DFT results

A N–C defect pair (N_O–C_O) in HfO₂ [Pca2₁] (charge 0, spin 1/2, on the O site with 4 Hf at a mean 2.18 Å and the O site with 4 Hf at a mean 2.18 Å, about C1 symmetry, nucleus: Hf with 6 O at 2.02 to 2.25 Å and 1 N at 2.53 Å, 3.6 Å from the atom with the most spin) was studied in HSE06 hybrid DFT (remark: the electron may be partly the host's own), where its net unpaired spin inside the atomic Voronoi polyhedron equals 0.022 electrons, its s-projected spin magnetization within the atom's PAW sphere equals 0.001 electrons, its l = 1 component of the spin population in the atom's PAW sphere equals 0.002 electrons and its d-orbital spin population in the atom's PAW sphere equals 0.014 electrons.
Within PBEsol on HSE06 geometries, a Li–Hf defect pair (Li_Ga–Hf_Ga) in monoclinic Ga₂O₃ (charge +1, spin 1, on the Ga site with 4 O at a mean 1.84 Å and the Ga site with 6 O at a mean 2.00 Å, about C1 symmetry, nucleus: Ga with 4 O at 1.82 to 1.89 Å, 3.55 Å from the atom with the most spin) is found to have a net unpaired spin inside the atomic Voronoi polyhedron of -0.004 electrons.
A Hf–F defect pair (Hf_Y–F_O) in cubic Y₂O₃ (charge -1, spin 1/2, on the Y site with 6 O at a mean 2.28 Å, about C1 symmetry, nucleus: Hf with 5 O at 2.05 to 2.43 Å, part of the defect, 3.96 Å from the atom with the most spin) was studied in PBEsol on HSE06 geometries, where its net unpaired spin inside the atomic Voronoi polyhedron equals 0.007 electrons.
Within DD-PBE0 on HSE06 geometries, a Fe interstitial defect in ZB GaAs (charge +2, spin 2, about C3v symmetry, nucleus: Fe with 4 As at 2.48 to 2.61 Å and 6 Ga at 2.86 to 3.00 Å, part of the defect and with the most spin) is found to have a net unpaired spin inside the atomic Voronoi polyhedron of 3.146 electrons.
An Y-on-Hf substitution in HfZrO₄ [Pc] (polar orthorhombic phase, Hf and Zr in alternate (001) planes, charge +1, spin 1, about C1 symmetry, nucleus: Y with 7 O at 2.15 to 2.40 Å, part of the defect, 4.63 Å from the atom with the most spin) was studied in PBEsol on HSE06 geometries (remark: a lower, rearranged state exists; the defect's images may have set the spin's place), where its net unpaired spin inside the atomic Voronoi polyhedron equals 0.003 electrons.
Within DD-PBE0 on HSE06 geometries, a Mg–Mg defect pair (Mg_Si–Mg_Si) in α-quartz SiO₂ (charge -1, spin 1/2, about C1 symmetry, nucleus: Si with 4 O at 1.60 to 1.70 Å, 2.63 Å from the atom with the most spin) is found to have a net unpaired spin inside the atomic Voronoi polyhedron of 0.002 electrons.
A B–Al defect pair (B_Si–Al_Si) in 3C-SiC (3C polytype, charge -1, spin 1/2, about Cs symmetry, nucleus: Si with 4 C at 1.88 to 1.90 Å, 1.89 Å from the atom with the most spin, mean of 2 alike) was studied in r²SCAN on HSE06 geometries, where its net unpaired spin inside the atomic Voronoi polyhedron equals 0.003 electrons.
F on O's site next to Si on Zr's site in monoclinic ZrO2 [P21/c] (charge 0, spin 1/2, on the O site with 4 Zr at a mean 2.21 Å, about C1 symmetry, nucleus: F with 3 Zr at 2.21 to 2.33 Å and 1 O at 2.48 Å, part of the defect, 2.76 Å from the atom with the most spin) was studied in HSE06 hybrid DFT (remark: this charge is never the stable one), where its net unpaired spin inside the atomic Voronoi polyhedron equals 0.050 electrons, its s-projected spin magnetization within the atom's PAW sphere equals 0.003 electrons and its l = 1 component of the spin population in the atom's PAW sphere equals 0.012 electrons.
Within HSE06 hybrid DFT, a Sn-on-P substitution in 3C-GaP (charge +1, spin 1, about C3v symmetry, nucleus: Sn with 4 Ga at 2.53 to 2.65 Å, part of the defect and with the most spin) (remark: the ground state is unsure) is found to have a net unpaired spin inside the atomic Voronoi polyhedron of 0.560 electrons, a l = 1 component of the spin population in the atom's PAW sphere of 0.375 electrons, a d-orbital spin population in the atom's PAW sphere of 0.011 electrons and an atomic f spin population ρ_f (PAW sphere) of 0.001 electrons.
A Si–Mg defect pair (Si_Al–Mg_Al) in w-AlN (charge +1, spin 1/2, about C1 symmetry, nucleus: Al with 4 N at 1.86 to 1.91 Å, 1.9 Å from the atom with the most spin) was studied in DD-PBE0 on HSE06 geometries, where its net unpaired spin inside the atomic Voronoi polyhedron equals -0.003 electrons.
A N–N defect pair (N_O–N_O) in zircon (ZrSiO₄) (charge -1, spin 1/2, about C1 symmetry, nucleus: Zr with 7 O at 2.13 to 2.30 Å and 1 N at 2.16 Å, 2.16 Å from the atom with the most spin) was studied in PBEsol on HSE06 geometries (remark: this charge is never the stable one), where its net unpaired spin inside the atomic Voronoi polyhedron equals 0.005 electrons.
Within DD-PBE0 on HSE06 geometries, a vacancy–Si defect pair (V_La–Si_La) in hexagonal La₂O₃ [P-3m1] (charge -1, spin 1/2, about C1 symmetry, nucleus: La with 7 O at 2.35 to 2.67 Å, 2.49 Å from the atom with the most spin, mean of 2 alike) (remark: this charge is never the stable one) is found to have a net unpaired spin inside the atomic Voronoi polyhedron of -0.008 electrons.
Within r²SCAN on HSE06 geometries, Mg on In's site next to Sn on In's site in bixbyite In2O3 [Ia-3] (charge +1, spin 1/2, on the In site with 6 O at a mean 2.18 Å and the In site with 6 O at a mean 2.19 Å, about C1 symmetry, nucleus: Sn with 6 O at 2.06 to 2.10 Å, part of the defect, 5.13 Å from the atom with the most spin) is found to have a net unpaired spin inside the atomic Voronoi polyhedron of 0.000 electrons.
Tc on Ti's site in rutile TiO2 [P42/mnm] (charge +2, spin 1/2, about C2 symmetry, nucleus: Ti with 6 O at 1.87 to 2.04 Å, 3.04 Å from the atom with the most spin, mean of 2 alike) was studied in PBEsol on HSE06 geometries, where its net unpaired spin inside the atomic Voronoi polyhedron equals 0.013 electrons.
Within DD-PBE0 on HSE06 geometries, a vanadium-on-Ge substitution in rutile GeO₂ [P4₂/mnm] (charge 0, spin 1/2, about D2h symmetry, nucleus: V with 6 O at 1.91 to 1.92 Å, part of the defect and with the most spin) is found to have a net unpaired spin inside the atomic Voronoi polyhedron of 0.983 electrons.
Within DD-PBE0 on HSE06 geometries, an Ag-on-Si substitution in beta-Si₃N₄ (charge -1, spin 1, about Cs symmetry, nucleus: Si with 4 N at 1.69 to 1.74 Å, 3.19 Å from the atom with the most spin, mean of 2 alike) is found to have a net unpaired spin inside the atomic Voronoi polyhedron of 0.008 electrons.
A Be-vacancy complex (V_C–Be_C) in C [Fd-3m] (charge -1, spin 1/2, about Cs symmetry, nucleus: C with 3 C at 1.50 to 1.51 Å, with the most spin) was studied in r²SCAN on HSE06 geometries, where its net unpaired spin inside the atomic Voronoi polyhedron equals 0.529 electrons.
A Mn-on-Hf substitution in zircon-type HfSiO₄ (charge -1, spin 2, about C2v symmetry, nucleus: Hf with 8 O at 2.01 to 2.28 Å, 3.64 Å from the atom with the most spin, mean of 2 alike) was studied in PBEsol on HSE06 geometries, where its net unpaired spin inside the atomic Voronoi polyhedron equals 0.004 electrons.
Within PBEsol on HSE06 geometries, Au on Si's site next to S on Si's site in diamond cubic Si [Fd-3m] (charge 0, spin 1/2, about Cs symmetry, nucleus: Si with 3 Si at 2.32 to 2.34 Å and 1 Au at 2.35 Å, 2.35 Å from the atom with the most spin) is found to have a net unpaired spin inside the atomic Voronoi polyhedron of 0.020 electrons.
Within r²SCAN on HSE06 geometries, a Fe-on-In substitution in zinc-blende InP [F-43m] (charge -1, spin 2, about D2d symmetry, nucleus: P with 1 Fe at 2.43 Å and 3 In at 2.54 to 2.55 Å, 2.43 Å from the atom with the most spin, mean of 4 alike) is found to have a net unpaired spin inside the atomic Voronoi polyhedron of 0.049 electrons.
Within r²SCAN on HSE06 geometries, Ir on Al's site in α-Al2O3 [R-3c] (charge -3, spin 1/2, about C1 symmetry, nucleus: O with 3 Al at 1.80 to 1.87 Å and 1 Ir at 2.25 Å, 2.25 Å from the atom with the most spin) (remark: this charge is never the stable one) is found to have a net unpaired spin inside the atomic Voronoi polyhedron of 0.098 electrons.
Within r²SCAN on HSE06 geometries, Sn on Ge's site next to interstitial H in diamond-cubic Ge [Fd-3m] (at the measured lattice, charge 0, spin 1/2, about C3v symmetry, nucleus: Ge with 4 Ge at 2.45 to 2.46 Å, 9.14 Å from the atom with the most spin, mean of 3 alike) (remark: this charge is never the stable one; sensitive to the k-mesh) is found to have a net unpaired spin inside the atomic Voronoi polyhedron of 0.008 electrons.